* SiBrCl adsorbed on Si-terminated ZrSi2(021) (axes c < a < b): r²SCAN+rVV10//rev-vdW-DF2 (remark: the same calculation in rev-vdW-DF2 missed its lab check; some starts fell apart, so it may be short-lived) formation energy relative to HCl(g), SiH$_4$(g), HBr(g) and H$_2$(g) -2.69 eV
* beta-Ga$_2$O$_3$ [C2/m, #12], hydrogen–hydrogen complex (H$_{i}$–H$_{i}$), charge 0, Cs symmetry, local vibrational mode: the 2nd highest of 4, mainly a rattling of the whole H2 molecule: HSE06 at r²SCAN's lattice (remark: the structure may be metastable in r2SCAN) harmonic frequency 1138 cm^-1
* reaction of HF with Ga(OH)$_2$(H$_2$O)–OGa(OH)$_2$(H$_2$O) (model compound for Ga$_2$O$_3$) that cleaves the Ga–O linkage in aqueous solution, 3 further explicit waters, etchant at 1 mol/L, a path on which the metal first binds the new group: ωB97M-V/SMD//B3LYP-D4 (remark: this method missed its lab check; includes the metal's uptake of water; the metal may hold too few waters; forms with a further bridge, which can be much lower, were left out) ΔG$_{RC}$ relative to isolated reactants (T = 25 °C) -5.2 kJ/mol, G$_{rel}$ of the 1st TS (forming Ga–F bond, 25 °C, zero at separated reactants) 23.8 kJ/mol, Gibbs free energy change from the separated reactants to the bond-intact intermediate bearing a new non-water ligand on the metal center at 25 °C -23.9 kJ/mol, ΔG$_{TS2}$ relative to the free reactants (Ga-O breaking, T = 25 °C) 7.0 kJ/mol, G(product complex) − G(separated reactants) at 25 °C -11.9 kJ/mol
* *AlH(CH$_3$)$_2$ + *ScBr$_3$ → *AlH(CH$_3$)$_2$Br + *ScBr$_2$ on the mixed Al/Sc-terminated Al$_3$Sc(111) surface: optB88-vdW//rev-vdW-DF2 (remark: the same calculation in rev-vdW-DF2 missed its lab check; the saddle is only one stage's, and another may be higher; DFT didn't follow the whole path; the top lies below the separated reactants or products) E$_{act}$ vs. separately adsorbed reactants 0.69 eV
* a-In–Ga–Zn–O with cation ratio In:Ga:Zn = 1:1:2, O atom (bonded to 1 In, 1 Ga and 1 Zn; 3.68 Å from the defect) at interstitial H (charge +1; as a hydroxyl; nearest metals Zn at 2.2 Å, Zn at 2.4 Å, Zn at 2.5 Å, Ga at 2.5 Å and In at 2.7 Å): DFT (r2SCAN) (remark: not checked against measurements; a learned potential made the glass; without the cell's charged background, about 0.2 eV higher per unit of positive charge; with the core hole its sign may differ) ΔE$_B$(O 1s, initial state) with respect to the pristine-film O average -0.17 eV, change in the atom's initial-state O 1s binding energy on introducing the defect 0.13 eV
* solid C2H10BN (SMILES [BH3-][NH+](C)C), molecular crystal, space group P21/c, 4 formula units per primitive cell: r²SCAN-D4//rev-vdW-DF2 (remark: the same calculation in rev-vdW-DF2 missed its lab check on differences between like compounds) static sublimation energy without vibrational contributions 77.2 kJ/mol, molar enthalpy of sublimation at T = 298 K 71.8 kJ/mol, D4 London dispersion contribution to the sublimation energy (no vibrations) 21.2 kJ/mol
* an isolated pair of neutral Ni and Ba atoms, lowest electronic state found, relative to the separate atoms: scalar-relativistic MP2 (remark: not checked against measurements; far from CCSD(T), as second order isn't enough) energy relative to the separated atoms at R = 1.5 Å 9.863 eV, energy relative to the separated atoms at R = 1.6 Å 4.149 eV, energy relative to the separated atoms at R = 1.8 Å -1.569 eV, energy relative to the separated atoms at R = 2 Å -3.416 eV
* clean Si(001)-2×1, band of the umbrella of GeH3 bonded to Ge (one mode per cell) at the reacting site after the step GeH4(g) → GeH3* + H* (at neighbouring atoms of two dimers in one row (bare Ge and bare Ge)), 2.4 nm² cell: DFT-PBEsol (remark: not checked against measurements; the product may have lower forms) I$_{IR}$ per cell (E ⊥ surface) 110 km/mol
* InF + F⁻ channel of DEA to gaseous InF$_2$: B2GP-PLYP-D3(BJ)//ωB97X-D3(BJ) (remark: not checked against measurements) thermochemical onset at 0 K -0.90 eV
* gaseous Re(O)Me⁻, quartet, anion of: methyloxorhenium: r²SCAN-D4//ωB97X-D3(BJ) (remark: a ground state's spin is unsure) change in electronic energy from quartet to doublet -0.05 eV
* bare AlN(10-10), Cl atom (in CH3AlCl; bonded to Al, and to Al of the surface) of reacted AlMe2Cl (split into CH3AlCl (on Al and N) and CH3 (on Al)), coverage 1.08 per nm²: HSE06 ΔSCF on r²SCAN+rVV10 geometries (remark: not checked against measurements; other products may be lower) core-level Cl 2p3/2 binding-energy shift (relative to Cl bonded to Al in gaseous AlMe2Cl) -0.65 eV
* alpha-quartz SiO2 [P3221], B on Si's site next to interstitial H, net spin 1 μB at charge -1 and 0 μB at charge -2: HISS (remark: one charge is never the lowest (negative U); it has rearranged away from the named sites; the pair isn't bound at some charges; this method missed its lab check) (1-/2-) thermodynamic transition level above the valence band edge 6.33 eV, (1-/2-) thermodynamic transition level below the conduction band edge 2.65 eV
* F⁻-induced Si–C bond scission in SiF$_3$–CH$_3$ (low-k SiCOH cluster model) in aqueous solution, 4 further explicit waters, etchant at 1 mol/L, associative path: PBE0-D3(BJ)/SMD//B3LYP-D4 (remark: this method missed its lab check) ΔG$_{RC}$ relative to isolated reactants (T = 25 °C) 35.1 kJ/mol, Gibbs free energy of the first intermediate (adduct) relative to the separated reactants at 25 °C 1.0 kJ/mol, ΔG‡(TS2) with respect to the separated reactants for Si–O bond formation at 25 °C 26.9 kJ/mol, Gibbs free energy of the second intermediate (adduct) relative to the separated reactants at 25 °C 27.0 kJ/mol, Gibbs energy of the third transition state relative to the separated reactants (Si-C breaks and H transfer, 25 °C) 119.9 kJ/mol, G(product complex) − G(separated reactants) at 25 °C -96.9 kJ/mol
* fluorinated wurtzite ZnO(10$\bar{1}$0) with 11.9 F/nm², reaction Zn* + THF(g) → Zn(THF)* at a top Zn atom (originally bonded to 4 F and 1 O), 1.34 nm² cell: r²SCAN+rVV10 (remark: not checked against measurements; the surface is metastable, as it has a lower form) reaction energy of the ligand uptake step -1.12 eV
* amorphous InGaZnO$_4$, In atom (neighbours O at 2.06, 2.08, 2.16, 2.28 and 2.38 Å; H at 2.35 Å; nearest metal Zn at 3.18 Å; 2.35 Å from the defect) at interstitial H (charge 0; as H on metal; nearest metals Zn at 1.7 Å, Zn at 1.8 Å, In at 2.4 Å, Zn at 2.5 Å and In at 3.2 Å): DFT (r2SCAN) (remark: a learned potential made the glass; this method's Ga and In couplings were 30 to 70% too small in two measured radicals; the isotropic part lacks core polarization; this form is never the stable one in HSE06) Fermi contact term for ¹¹⁵In -110 MHz, ¹¹⁵In hyperfine coupling tensor principal component (smallest in magnitude) -107 MHz, ¹¹⁵In hyperfine coupling tensor principal component (intermediate in magnitude) -111 MHz, principal hyperfine parameter A$_{ii}$ of ¹¹⁵In (largest in magnitude) -113 MHz
* free pair of neutral zinc atoms, lowest electronic state found, head-on collision, by centre-of-mass energy: scalar-relativistic LDA (remark: not checked against measurements) minimum approach distance at an energy of 1 eV 1.998 Å, minimum approach distance at an energy of 3 eV 1.779 Å, minimum approach distance at an energy of 10 eV 1.507 Å, minimum approach distance at an energy of 30 eV 1.257 Å, minimum approach distance at an energy of 100 eV 1.001 Å, minimum approach distance at an energy of 300 eV 0.779 Å